Relaxed structures from a DFT study of Cd on Al's site at the Al core of the 90° Shockley partial in AlSb (F-43m)

They can include metastable forms and reference structures, such as a clean host or a free molecule. Learned potentials proposed many of the starting structures, and made any amorphous part.

The defect in the dipole's cell (Al287CdSb288, charge -1), relaxed in r2SCAN:
576
Lattice="21.3824 -21.4636 0.0156 23.9224 21.4636 -0.0279 0 0 17.4789" pbc="T T T"
Sb 22.243 -18.338 0.017
Al 24.739 -17.42 0.025
Sb 17.071 -14.743 0.013
Sb 24.63 -14.744 0.016
Al 19.602 -13.848 0.015
Sb 11.96 -11.172 0.024
Sb 19.564 -11.167 0.011
Sb 27.09 -11.15 0.003
Al 22.091 -10.276 0.009
Sb 22.128 -7.597 0.009
Sb 29.622 -7.615 0.002
Al 32.132 -6.755 0.024
Al 17.095 -6.688 0.002
Al 24.651 -6.698 0.006
Sb 32.192 -4.076 0.023
Sb 24.783 -4.017 0.004
Al 19.793 -3.125 0.001
Al 27.309 -3.111 -0.003
Sb 20.166 -0.463 -0.002
Al 8.63 0.45 0.042
Al 1.23 0.451 0.033
Sb 8.307 3.145 -0.002
Sb 23.027 3.127 0
Sb 38.587 3.089 0.016
Sb 15.632 3.256 -0.008
Al 25.563 4.042 0
Al 41.112 4.041 -0.007
Al 18.122 4.077 0.003
Sb 18.2 6.733 0.009
Sb 25.688 6.716 0.003
Sb 33.327 6.658 0.038
Al 20.699 7.614 0.003
Al 28.224 7.609 0.01
Al 35.873 7.585 0.004
Sb 13.214 10.253 -0.013
Sb 20.723 10.28 0.008
Sb 28.267 10.287 0.004
Al 15.717 11.118 0.03
Al 23.226 11.186 -0.001
Al 30.8 11.198 0.017
Sb 23.185 13.861 -0.004
Sb 30.777 13.878 -0.008
Al 18.182 14.671 -0.006
Al 25.696 14.763 -0.01
Sb 25.555 17.438 -0.003
Al 20.542 18.313 -0.015
Al 9.395 -6.672 0.053
Sb 9.339 -4.032 0.104
Sb 3.77 -0.453 0.09
Al 33.303 3.956 0.092
Sb 15.691 13.778 0.076
Al 34.712 -3.279 0.217
Al 15.086 0.666 0.317
Sb 35.245 -0.668 0.736
Al 12.713 0.65 1.387
Sb 37.89 -0.665 1.936
Sb 13.352 -3.891 2.028
Al 13.27 -6.596 2.123
Sb 31.342 -0.499 2.131
Al 26.471 0.469 2.109
Sb 11.938 3.167 2.055
Al 7.064 4.09 2.147
Al 14.381 4.143 2.15
Al 9.474 7.631 2.121
Sb 18.484 -18.321 2.197
Al 21.001 -17.42 2.201
Sb 20.873 -14.746 2.197
Sb 28.36 -14.713 2.175
Al 15.757 -13.885 2.199
Al 23.385 -13.849 2.198
Sb 15.752 -11.183 2.191
Sb 23.343 -11.174 2.192
Sb 30.827 -11.179 2.169
Al 33.346 -10.362 2.184
Al 18.293 -10.277 2.198
Al 25.853 -10.274 2.191
Al 10.706 -10.245 2.226
Sb 33.335 -7.713 2.19
Sb 18.336 -7.588 2.203
Sb 25.882 -7.601 2.188
Sb 10.727 -7.547 2.22
Al 20.878 -6.7 2.195
Al 28.394 -6.721 2.183
Sb 5.498 -3.983 2.197
Sb 21.015 -4.019 2.2
Sb 28.494 -4.043 2.181
Al 38.256 -3.307 2.193
Al 31.003 -3.175 2.203
Al 8.047 -3.056 2.248
Al 15.983 -3.072 2.17
Al 23.556 -3.11 2.185
Sb 23.912 -0.442 2.168
Al 19.04 0.443 2.218
Al 5.103 0.45 2.246
Al 42.789 0.476 2.158
Sb 4.608 3.115 2.181
Sb 19.296 3.118 2.19
Sb 26.836 3.133 2.173
Al 37.184 3.898 2.198
Al 21.803 4.028 2.189
Al 29.414 4.006 2.183
Sb 37.135 6.616 2.181
Sb 21.926 6.703 2.189
Sb 29.505 6.693 2.187
Sb 14.449 6.787 2.186
Al 16.96 7.603 2.195
Al 24.439 7.618 2.188
Al 32.061 7.574 2.233
Sb 16.971 10.26 2.211
Sb 24.483 10.296 2.187
Sb 32.093 10.278 2.201
Al 19.467 11.157 2.193
Al 27.005 11.202 2.186
Sb 19.426 13.825 2.194
Sb 26.982 13.882 2.179
Al 21.918 14.739 2.182
Al 29.511 14.8 2.18
Sb 21.785 17.412 2.176
Al 24.272 18.327 2.173
Sb 23.921 21.001 2.177
Al 35.829 -6.862 2.303
Sb 16.548 -0.448 2.255
Sb 34.535 3.04 2.327
Sb 35.791 -4.209 2.429
Sb 7.705 -0.375 2.401
Al 33.789 0.46 2.66
Sb 12.768 -0.404 3.929
Al 38.902 0.456 4.239
Sb 14.516 -7.521 4.343
Al 12.171 -3.005 4.261
Sb 27.591 -0.451 4.333
Sb 41.484 -0.462 4.28
Al 30.095 0.466 4.26
Sb 15.552 3.109 4.314
Al 41.107 4.03 4.347
Al 10.736 4.112 4.264
Sb 10.718 6.771 4.294
Sb 22.256 -18.335 4.384
Al 24.76 -17.436 4.384
Sb 17.069 -14.756 4.377
Sb 24.628 -14.762 4.379
Al 19.6 -13.859 4.379
Al 27.126 -13.861 4.375
Sb 11.969 -11.198 4.399
Sb 19.568 -11.18 4.376
Sb 27.074 -11.194 4.374
Al 22.093 -10.284 4.376
Al 29.579 -10.328 4.359
Al 14.492 -10.23 4.368
Sb 29.573 -7.673 4.368
Sb 22.134 -7.606 4.373
Al 32.093 -6.895 4.375
Al 17.078 -6.657 4.387
Al 24.652 -6.7 4.37
Al 9.462 -6.54 4.391
Sb 32.087 -4.258 4.364
Sb 39.475 -4.104 4.409
Sb 17.186 -3.97 4.4
Sb 24.782 -4.024 4.364
Sb 9.488 -3.808 4.41
Al 4.154 -3.134 4.374
Al 19.769 -3.105 4.384
Al 27.301 -3.124 4.362
Sb 3.776 -0.461 4.376
Al 15.267 0.421 4.411
Al 1.253 0.459 4.357
Al 22.71 0.459 4.39
Sb 23.044 3.128 4.37
Sb 30.664 3.098 4.395
Sb 38.562 3.114 4.363
Sb 8.239 3.256 4.359
Al 18.052 4.005 4.366
Al 25.579 4.04 4.361
Sb 33.323 6.644 4.445
Sb 18.168 6.68 4.377
Sb 25.704 6.721 4.366
Al 13.212 7.637 4.366
Al 20.673 7.583 4.371
Al 28.241 7.624 4.367
Al 35.877 7.56 4.38
Sb 13.205 10.287 4.375
Sb 20.711 10.255 4.372
Sb 28.294 10.313 4.366
Al 15.724 11.104 4.404
Al 23.215 11.173 4.371
Al 30.832 11.235 4.376
Sb 15.709 13.754 4.448
Sb 23.178 13.849 4.367
Sb 30.842 13.939 4.363
Al 18.182 14.689 4.388
Al 25.689 14.752 4.361
Sb 25.563 17.426 4.352
Al 20.538 18.333 4.353
Sb 20.155 -0.443 4.453
Al 33.289 3.939 4.512
Al 34.507 -3.305 4.606
Al 8.813 0.659 4.685
Sb 34.007 -0.683 5.144
Al 11.174 0.647 5.777
Sb 31.35 -0.669 6.312
Sb 11.908 3.162 6.433
Sb 15.776 -11.155 6.547
Sb 30.828 -11.185 6.543
Al 13.263 -6.597 6.546
Sb 21.038 -4.026 6.55
Sb 13.321 -3.889 6.535
Al 30.955 -3.3 6.538
Sb 37.894 -0.511 6.475
Al 26.458 0.487 6.541
Al 42.776 0.46 6.468
Al 14.4 4.032 6.511
Al 21.792 4.015 6.55
Sb 14.434 6.702 6.533
Al 9.48 7.617 6.496
Sb 26.97 13.862 6.546
Al 21.922 14.747 6.549
Al 29.497 14.766 6.545
Sb 21.803 17.426 6.536
Al 24.299 18.337 6.538
Sb 23.952 21.015 6.513
Sb 18.463 -18.334 6.562
Al 20.988 -17.434 6.568
Sb 20.862 -14.757 6.568
Sb 28.36 -14.719 6.573
Al 23.379 -13.868 6.566
Al 15.801 -13.842 6.563
Sb 23.333 -11.19 6.564
Al 18.314 -10.27 6.559
Al 25.84 -10.288 6.555
Al 33.337 -10.335 6.575
Al 10.701 -10.236 6.575
Sb 33.329 -7.683 6.586
Sb 18.358 -7.591 6.553
Sb 25.861 -7.618 6.558
Sb 10.713 -7.527 6.572
Al 35.835 -6.853 6.641
Al 28.374 -6.759 6.555
Al 20.895 -6.7 6.557
Sb 28.443 -4.093 6.556
Sb 5.467 -4.024 6.559
Al 38.211 -3.193 6.568
Al 7.988 -3.068 6.56
Al 23.575 -3.115 6.553
Al 15.932 -3.038 6.601
Sb 23.938 -0.45 6.564
Al 4.891 0.444 6.606
Al 18.829 0.451 6.622
Sb 4.6 3.124 6.561
Sb 19.271 3.109 6.556
Sb 26.82 3.148 6.556
Al 29.38 4.04 6.554
Al 37.28 4.014 6.584
Al 7.071 4.081 6.573
Sb 21.92 6.694 6.555
Sb 29.493 6.72 6.561
Sb 37.197 6.694 6.56
Al 16.938 7.574 6.563
Al 24.437 7.604 6.551
Al 32.045 7.604 6.6
Sb 16.964 10.238 6.586
Sb 24.48 10.283 6.553
Sb 32.087 10.3 6.571
Al 19.466 11.133 6.558
Al 27.003 11.183 6.552
Sb 19.439 13.799 6.557
Sb 35.799 -4.2 6.72
Sb 7.38 -0.446 6.656
Sb 34.738 3.089 6.703
Sb 16.22 -0.365 6.769
Al 35.467 0.503 7.025
Sb 11.148 -0.434 8.294
Al 11.8 -3.033 8.621
Al 39.149 0.446 8.607
Al 30.356 0.461 8.615
Al 10.746 4.095 8.633
Al 27.121 -13.815 8.742
Sb 27.088 -11.151 8.741
Al 14.503 -10.263 8.735
Al 22.091 -10.276 8.747
Al 29.602 -10.286 8.727
Sb 14.55 -7.572 8.704
Sb 22.129 -7.597 8.749
Sb 29.621 -7.616 8.741
Al 17.102 -6.691 8.739
Al 24.652 -6.697 8.746
Sb 39.467 -4.132 8.723
Sb 9.281 -3.991 8.746
Sb 17.247 -4.015 8.726
Sb 24.785 -4.017 8.745
Al 19.805 -3.124 8.736
Al 27.31 -3.111 8.737
Sb 20.169 -0.462 8.737
Sb 41.65 -0.469 8.687
Sb 27.765 -0.45 8.662
Al 22.692 0.463 8.724
Sb 8.302 3.117 8.727
Sb 23.029 3.129 8.739
Sb 30.697 3.118 8.712
Sb 15.634 3.259 8.732
Al 25.564 4.044 8.739
Al 41.112 4.04 8.733
Al 18.124 4.079 8.743
Sb 18.202 6.735 8.748
Sb 25.689 6.718 8.743
Sb 10.711 6.752 8.678
Al 13.217 7.595 8.717
Al 20.702 7.616 8.742
Al 28.225 7.609 8.749
Al 35.876 7.576 8.741
Sb 13.211 10.248 8.727
Sb 20.727 10.283 8.747
Sb 28.267 10.289 8.745
Al 23.23 11.19 8.739
Sb 23.19 13.865 8.735
Sb 30.774 13.87 8.743
Al 18.18 14.67 8.732
Al 25.703 14.765 8.736
Sb 25.585 17.44 8.726
Al 20.538 18.312 8.72
Sb 22.247 -18.339 8.755
Al 24.75 -17.438 8.76
Sb 24.634 -14.758 8.751
Sb 17.072 -14.745 8.754
Al 19.602 -13.849 8.755
Sb 11.966 -11.184 8.758
Sb 19.565 -11.168 8.752
Al 32.131 -6.756 8.763
Al 9.38 -6.668 8.759
Sb 32.19 -4.077 8.764
Al 4.185 -3.122 8.77
Sb 3.781 -0.454 8.839
Al 8.654 0.422 8.813
Al 1.231 0.45 8.769
Sb 38.587 3.087 8.757
Al 33.302 3.954 8.832
Sb 33.327 6.657 8.779
Al 15.715 11.115 8.769
Al 30.802 11.187 8.76
Sb 15.689 13.775 8.815
Al 34.71 -3.279 8.957
Al 15.093 0.669 9.059
Sb 35.244 -0.669 9.477
Al 12.729 0.653 10.147
Sb 13.366 -3.895 10.732
Sb 37.889 -0.665 10.677
Al 26.472 0.47 10.848
Sb 11.938 3.167 10.798
Sb 18.485 -18.321 10.935
Al 21.001 -17.42 10.94
Sb 20.873 -14.746 10.935
Sb 28.361 -14.718 10.908
Al 15.757 -13.885 10.939
Al 23.385 -13.849 10.929
Sb 15.752 -11.183 10.931
Sb 23.343 -11.174 10.928
Sb 30.827 -11.18 10.908
Al 33.345 -10.363 10.923
Al 18.293 -10.277 10.938
Al 25.853 -10.275 10.931
Al 10.705 -10.241 10.944
Sb 33.335 -7.714 10.929
Sb 18.336 -7.588 10.943
Sb 25.882 -7.601 10.928
Sb 10.724 -7.541 10.928
Al 20.878 -6.7 10.935
Al 28.394 -6.721 10.923
Al 13.271 -6.598 10.85
Sb 21.016 -4.019 10.94
Sb 28.494 -4.043 10.922
Al 38.255 -3.308 10.932
Al 31.003 -3.175 10.943
Al 15.992 -3.07 10.886
Al 23.557 -3.109 10.926
Sb 31.342 -0.499 10.871
Sb 23.912 -0.442 10.907
Al 42.791 0.476 10.894
Sb 4.607 3.113 10.928
Sb 19.297 3.119 10.929
Sb 26.837 3.133 10.912
Al 37.184 3.899 10.938
Al 21.804 4.029 10.929
Al 29.415 4.006 10.922
Al 7.065 4.084 10.879
Al 14.382 4.144 10.89
Sb 37.135 6.616 10.923
Sb 21.927 6.704 10.928
Sb 29.506 6.694 10.927
Sb 14.449 6.788 10.925
Al 9.474 7.629 10.862
Al 16.961 7.603 10.933
Al 24.439 7.619 10.928
Sb 16.971 10.26 10.95
Sb 24.484 10.296 10.927
Sb 32.093 10.28 10.945
Al 19.467 11.157 10.932
Al 27.006 11.203 10.93
Sb 19.426 13.826 10.931
Sb 26.983 13.883 10.925
Al 21.918 14.739 10.921
Al 29.512 14.8 10.937
Sb 21.785 17.412 10.904
Al 24.272 18.327 10.9
Sb 23.923 21.001 10.913
Al 35.829 -6.862 11.042
Sb 5.504 -3.982 10.967
Al 8.054 -3.053 10.984
Sb 16.552 -0.447 10.994
Al 5.105 0.449 11.005
Al 19.043 0.444 10.957
Al 32.061 7.575 10.973
Sb 34.535 3.04 11.067
Sb 35.791 -4.21 11.168
Sb 7.706 -0.375 11.163
Al 33.789 0.46 11.4
Sb 12.767 -0.413 12.675
Sb 9.575 -3.838 13.047
Al 12.189 -3.028 12.963
Sb 41.487 -0.461 13.018
Al 30.095 0.467 13
Al 38.904 0.457 12.979
Al 10.742 4.12 13.01
Sb 10.723 6.778 13.035
Sb 22.252 -18.334 13.122
Al 24.749 -17.418 13.119
Sb 17.069 -14.754 13.118
Sb 24.625 -14.749 13.114
Al 19.6 -13.858 13.119
Al 27.129 -13.863 13.113
Sb 11.962 -11.183 13.131
Sb 19.567 -11.178 13.116
Sb 27.076 -11.195 13.111
Al 22.093 -10.284 13.114
Al 29.58 -10.327 13.098
Al 14.488 -10.224 13.106
Sb 29.574 -7.672 13.107
Sb 22.132 -7.606 13.113
Sb 14.508 -7.515 13.081
Al 32.093 -6.894 13.114
Al 17.071 -6.654 13.124
Al 24.65 -6.7 13.11
Al 9.482 -6.529 13.105
Sb 32.089 -4.257 13.104
Sb 39.479 -4.103 13.146
Sb 17.174 -3.967 13.133
Sb 24.779 -4.024 13.106
Al 4.125 -3.143 13.143
Al 19.761 -3.105 13.121
Al 27.299 -3.124 13.102
Sb 3.772 -0.46 13.129
Sb 27.591 -0.451 13.072
Al 15.261 0.418 13.149
Al 1.256 0.459 13.095
Al 22.709 0.459 13.13
Sb 15.55 3.107 13.054
Sb 23.043 3.127 13.11
Sb 30.665 3.099 13.134
Sb 38.562 3.115 13.104
Sb 8.245 3.281 13.091
Al 18.05 4.004 13.106
Al 25.579 4.039 13.1
Al 41.108 4.031 13.086
Sb 18.166 6.679 13.116
Sb 25.705 6.72 13.106
Al 13.215 7.642 13.107
Al 20.671 7.581 13.111
Al 28.241 7.625 13.107
Al 35.874 7.571 13.116
Sb 13.208 10.291 13.114
Sb 20.708 10.253 13.111
Sb 28.296 10.313 13.108
Al 15.726 11.106 13.143
Al 23.211 11.17 13.111
Al 30.832 11.25 13.12
Sb 23.174 13.846 13.105
Sb 30.849 13.953 13.115
Al 18.183 14.69 13.127
Al 25.683 14.751 13.107
Sb 25.537 17.424 13.08
Al 20.543 18.334 13.087
Sb 20.154 -0.444 13.193
Sb 33.323 6.647 13.185
Sb 15.71 13.756 13.187
Al 34.509 -3.304 13.346
Al 33.289 3.942 13.252
Al 8.784 0.688 13.459
Sb 34.008 -0.682 13.884
Al 11.156 0.636 14.518
Sb 31.35 -0.669 15.052
Sb 37.898 -0.51 15.215
Al 42.778 0.461 15.208
Sb 11.907 3.154 15.175
Al 9.48 7.622 15.235
Sb 18.462 -18.333 15.301
Al 20.986 -17.433 15.307
Sb 20.861 -14.756 15.307
Sb 28.361 -14.716 15.313
Al 23.377 -13.863 15.305
Al 15.8 -13.837 15.302
Sb 23.332 -11.187 15.303
Sb 30.83 -11.181 15.282
Sb 15.771 -11.149 15.286
Al 18.31 -10.266 15.299
Al 25.841 -10.29 15.294
Al 33.339 -10.332 15.315
Al 10.699 -10.22 15.314
Sb 33.331 -7.68 15.325
Sb 18.35 -7.586 15.292
Sb 25.862 -7.62 15.298
Sb 10.706 -7.514 15.313
Al 28.374 -6.759 15.295
Al 20.89 -6.7 15.296
Al 13.255 -6.589 15.287
Sb 28.443 -4.093 15.295
Sb 5.393 -4.038 15.301
Sb 21.028 -4.025 15.291
Sb 13.311 -3.883 15.274
Al 30.956 -3.3 15.277
Al 38.217 -3.193 15.308
Cd 8.04 -3.08 15.283
Al 23.568 -3.115 15.293
Al 15.918 -3.041 15.341
Sb 23.936 -0.451 15.304
Al 4.874 0.5 15.35
Al 26.456 0.486 15.281
Sb 19.267 3.106 15.295
Sb 26.819 3.148 15.295
Sb 4.579 3.167 15.3
Al 14.396 4.029 15.251
Al 21.788 4.01 15.289
Al 29.38 4.04 15.293
Al 37.279 4.02 15.323
Al 7.068 4.083 15.313
Sb 14.434 6.701 15.272
Sb 21.914 6.688 15.294
Sb 29.494 6.72 15.301
Sb 37.194 6.703 15.299
Al 16.938 7.574 15.302
Al 24.43 7.595 15.29
Al 32.044 7.61 15.339
Sb 16.964 10.237 15.325
Sb 24.469 10.27 15.293
Sb 32.087 10.305 15.31
Al 19.465 11.132 15.298
Al 26.989 11.169 15.292
Sb 19.438 13.798 15.296
Sb 26.955 13.838 15.286
Al 21.92 14.746 15.289
Al 29.465 14.783 15.285
Sb 21.797 17.425 15.275
Al 24.29 18.337 15.277
Sb 23.951 21.017 15.252
Al 35.837 -6.852 15.381
Sb 7.327 -0.364 15.393
Al 18.825 0.448 15.361
Sb 34.74 3.09 15.442
Sb 35.804 -4.199 15.459
Sb 16.218 -0.368 15.508
Al 35.47 0.504 15.764
Sb 11.124 -0.445 17.035
Al 39.151 0.447 17.347
Sb 14.542 -7.565 17.447
Al 11.799 -3.042 17.388
Sb 41.652 -0.468 17.428
Sb 27.764 -0.45 17.402
Al 30.356 0.462 17.355
Al 10.751 4.107 17.37
Sb 10.716 6.761 17.417
Al 27.122 -13.815 17.483
Al 14.499 -10.256 17.477
Al 29.603 -10.284 17.467
Sb 39.471 -4.131 17.465
Sb 17.231 -4.012 17.474
Al 4.15 -3.13 17.478
Al 22.69 0.462 17.464
Sb 30.697 3.119 17.451
Al 13.221 7.601 17.455
